Calculated properties

Bi2AuRb2Cs3 (space group R-3m, No. 166), neutral vacant Rb site (Va_Rb), cell size N_atoms = 32 | r2SCAN | total magnetic moment per cell 0.959 μ_B | largest atomic spin magnetic moment 0.051 μ_B
Ca2BN2F (space group Pnma), (001) surface, 14.9 Å film | HISS | calculated band-gap energy 4.01 eV
ZnCu4Ca2Ge3 (space group P-4m2, No. 115), Al replacing Zn (Al_Zn), 1 out of 4 | r2SCAN | mean density of states in a window of roughly ±0.4 eV centred on E_F 0.369 states/eV per atom
Mn6Ge2P (space group P-62m, No. 189), (10-10)-oriented surface, slab thickness = 21.9 Å | PBEsol | surface energy per unit area 2.29 J/m^2
Pd3PtSe8 (space group C2/m, No. 12), neutral Pt self-interstitial (Pt_i), cell size N_atoms = 36 | rVV10 | mean density of states in a window of roughly ±0.4 eV centred on E_F 0.412 states/eV per atom
ZrHfS2Te2 (space group C2/m, No. 12), sheet, 2 monolayers | r2SCAN+D3(BJ) | electron work function 5.07 eV
V3GaC (space group Cmcm) | MACE-MPA-0 (machine-learned potential) | bulk elastic modulus 175 GPa
AlCu4Pt3 (space group R3m, No. 160) | PET-OMAD-S (machine-learned potential) | volume per atom 13.3 Å³ per atom
GaRh2Mn (space group P4/mmm, No. 123), In replacing Ga (In_Ga), 1 out of 8 | PBEsol | substitution energy 0.97 eV
LuH2O2Cl (space group P21/m), (010) surface, 3.5 Å film | SCAN+rVV10 | ionisation energy 6.95 eV
Al3CaGe (space group P1, No. 1) | r2SCAN-L | mean density of states in a window of roughly ±0.4 eV centred on E_F 0.380 states/eV per atom
3R-CaGe2, (11-20)-oriented surface, slab thickness = 7.9 Å | PBEsol | calculated band-gap energy 0.00 eV
CoSbS3 (space group C2/m), sheet, 1 layer | r2SCAN+rVV10 | energy of cleavage 0.34 J/m^2
AlNiMoTa (space group F-43m, No. 216), (110)-oriented surface, slab thickness = 6.5 Å | LDA | mean density of states in a window of roughly ±0.2 eV centred on E_F 1.082 states/eV per atom
CaCuAs (space group P63/mmc) | r2SCAN+D3(BJ)-ATM | calculated highest occupied to lowest unoccupied eigenvalue gap 0.120 eV
Ga8Pd6Mg, (10-11) film, film thickness ~12 Å, plane indexed on the ordered lattice | HSEsol | calculated band-gap energy 0.00 eV
InAlGa2Se6 (space group Cm, No. 8) | HSE06+D3 | energy of mixing ΔE_mix (reference states: GaAlSe3 and GaInSe3, both in space group Cmc21) 5.546 meV/atom
Sc5IrIn4 (space group P4/mmm), (110) surface, 8.9 Å film | HSE06 (remark: doubtful) | electron work function 3.93 eV
Al3La3Si (space group Imm2, No. 44), (010)-oriented surface, slab thickness = 11.0 Å | HSE06 (remark: doubtful: it includes the strain energy of another functional's geometry) | surface energy per unit area 1.18 J/m^2
Zn4PtY5 (space group P4/mmm, No. 123), (110)-oriented surface, slab thickness = 10.0 Å | BEEF-vdW | electron work function 3.58 eV
Ni3Ti2Si4 (space group Cmce, No. 64) | r2SCAN+rVV10 | mean density of states in a window of roughly ±0.4 eV centred on E_F 0.435 states/eV per atom
Ca2LaN2 (space group R-3m), (11-20) surface, 7.4 Å film | r2SCAN | mean density of states in a window of roughly ±0.2 eV centred on E_F 0.180 states/eV per atom
MoSi2-type AlAu2, As replacing Al (As_Al), 1 out of 9 | PBEsol | mean density of states in a window of roughly ±0.4 eV centred on E_F 0.258 states/eV per atom
Rh2CoCu2Al5 (space group Amm2), (010) surface, 4.2 Å film | PBEsol | surface energy per unit area 1.74 J/m^2
Zn3Cd4S4Se3 (space group R3m, No. 160), P replacing S (P_S) (site 3 of 4), 1 out of 12 | B3PW91 (remark: doubtful) | calculated widest band gap in the vicinity of the Fermi level 1.555 eV | total magnetic moment per cell 0.000 μ_B | largest atomic spin magnetic moment 0.000 μ_B
CsNa2TaS4 (space group I-42m) | r2SCAN (remark: doubtful) | hole effective mass (harmonic mean over directions) 2.187 m_e
Mo2BaO6 (space group P-31m, No. 162) | SOGGA | net spin moment 0.21 μ_B/atom
CrPdAs (space group Pnma), (010) surface, 3.8 Å film | PBEsol | mean density of states in a window of roughly ±0.2 eV centred on E_F 0.780 states/eV per atom | spin polarisation near the Fermi level 33.42 % | largest atomic spin magnetic moment 3.145 μ_B
Sc2RuSn (space group P4/mmm), (110) surface, 6.8 Å film | r2SCAN | electron work function 4.03 eV
CsKSiH6 (space group F-43m) | HSE06 | ΔH_f -0.20 eV per atom
Ga4Ti2Ca (space group I4/mmm, No. 139), (100)-oriented surface, slab thickness = 3.4 Å | r2SCAN+SOC (remark: doubtful: it includes the strain energy of another functional's geometry) | surface energy per unit area 1.55 J/m^2
InAu3 (space group Pm-3m, No. 221), neutral In on the Au site (In_Au), 32-atom supercell, Au-rich conditions | PET-MAD-S 1.6 (machine-learned potential) | defect formation energy 0.59 eV